RuNi2Si6 in Immm, (001) surface, 17.4 Å film | DFT-PBEsol | calculated band gap Eg: 0.00 eV
GaAl4P5 in I-4m2, (100) surface, 7.8 Å film | BLYP+D3 (remark: doubtful: it includes the strain energy of another functional's geometry) | surface energy: 1.09 J/m2
trigonal ordered MoS0.5Te1.5 in P-3m1, P_S, 16.7% P-doped | rev-vdW-DF2 | cell length a: 3.448 Å | c-axis length: 27.23 Å | ⟨d⟩ from the doped site to its 3 NNs: 2.438 Å | relative change in volume per atom: 0.189 %
trigonal Ta2HfNbCo6Ga2 in P3m1 | DFT-PBEsol (remark: doubtful: it includes the strain energy of another functional's geometry) | enthalpy of mixing ΔH_mix from the P-6m2 end members TaNbCo3Ga and TaHfCo3Ga: 2.294 meV per atom
trigonal In3GaAl2N6 in P3m1, neutral V_In (site 3 of 3), 36-atom host supercell | DFT-PBEsol (remark: doubtful: the moment doesn't fit the electron count, so bands are partly filled on this k-mesh) | total magnetic moment per cell: 2.843 μB | largest local spin magnetic moment μ_spin: 0.482 μB
Al2Cd in I4/mmm, (100) surface, 6.1 Å film | PET-OMAD-S (machine-learned potential) | surface energy: 0.80 J/m2
orthorhombic NbMnP in Pnma, (010) facet, thickness t = 7.1 Å | DFT-PBEsol | average distance from each atom to its closest neighbor: 2.371 Å | distance between the top and bottom atomic planes of the slab: 5.498 Å | minimum atomic pair distance r_min: 2.255 Å
R-Nb2O5, (100) facet, thickness t = 12.9 Å | DFT-PBE | surface energy: 0.63 J/m2